Simulation summary

compound & system & method & shortest bond from adsorbate Cl to surface Co [Å] \\
\hline
atomic Cl adsorbed on Co/Si-terminated CoSi(100) precovered with 1.9 (EtCp) per nm² & simulation cell of 1.56 nm² in the surface plane & rev-vdW-DF2 & 2.23 \\